r²SCAN+rVV10 on rev-vdW-DF2 geometries gives an ordered monolayer of the phosphonic acid C11H26NO3P (R-PO(OH)2 → RPO3H* + ½ H2, R = 11-aminoundecyl) on bare Ta(110) (remark: not checked against measurements; a small difference, which magnifies errors) a reaction energy per added molecule (on going from 3.72 to 4.35 per nm², negative if favourable) of -3.7 eV and a reaction energy per added molecule (on going from 4.35 to 5.21 per nm², negative if favourable) of -4.3 eV.
optB88-vdW on rev-vdW-DF2 geometries gives an ordered monolayer of the silanetriol C6H7F9O3Si (O-H* + R-Si(OH)3 → O-Si(OH)2R* + H2O, R = 1H,1H,2H,2H-perfluorohexyl) on 4H-SiC(0001) slab whose top Si atoms each carry one OH (remark: not checked against measurements; on the hexagonally stacked one of this polytype's two terraces; the silanes aren't cross-linked; a small difference, which magnifies errors) a reaction energy per added molecule (on going from 2.44 to 3.05 per nm², negative if favourable) of -1.4 eV and a reaction energy per added molecule (on going from 3.05 to 3.49 per nm², negative if favourable) of -1.1 eV.
BEEF-vdW on rev-vdW-DF2 geometries predicts that an ordered monolayer of the sulfonic acid C10H5F17O3S (R-SO3H → RSO3* + H*, R = 1H,1H,2H,2H-perfluorodecyl, H* on a surface anion) on bare rutile SnO2(110) (remark: not checked against measurements; sensitive to the slab's thickness; a small difference, which magnifies errors) has a reaction energy per added molecule (on going from 1.86 to 2.33 per nm², negative if favourable) of -3.7 eV and a reaction energy per added molecule (on going from 2.33 to 3.11 per nm², negative if favourable) of -1.7 eV.
optB88-vdW on rev-vdW-DF2 geometries gives an ordered monolayer of the carboxylic acid C13H26O2 (R-COOH → RCOO* + ½ H2, R = dodecyl) on bare ZrN(100) surface (remark: not checked against measurements; a small difference, which magnifies errors) a reaction energy per added molecule (on going from 3.18 to 3.82 per nm², negative if favourable) of -5.0 eV and a reaction energy per added molecule (on going from 3.82 to 4.77 per nm², negative if favourable) of -4.4 eV.